Calculated properties

low-density amorphous InGaZnO4 (5.53 g/cm³), O atom (bonded to 1 In, 1 Ga and 2 Zn; 2.50 Å from the defect) at interstitial H (charge -1; as H on metal; nearest metals Zn at 1.7 Å, Ga at 1.8 Å, Zn at 2.2 Å, Ga at 2.9 Å and Ga at 3.1 Å); LAK on r2SCAN geometries (remark: such values missed their lab check; a learned potential made the glass; usually not the lowest form at this charge); ¹⁷O C_Q 3.32 MHz